Calculations on Hg₂Zn₃S₄Se (Cm) with PET-MAD-S 1.6+D3(BJ) (machine-learned potential) yield a polycrystalline shear modulus in the Voigt-Reuss-Hill approximation of 22.88 GPa, a VRH Young's modulus of 61.49 GPa, a ν_VRH of 0.344, a polycrystalline longitudinal elastic wave velocity vl of 3.995 km/s, a S-wave velocity of the polycrystalline material of 1.950 km/s and a ΘD (elastic) of 232.0 K.
With r2SCAN, we obtain for Ti2SiAs3 (P-4m2) a length of lattice vector a of 3.521 Å and a cell parameter along the c axis of 7.814 Å.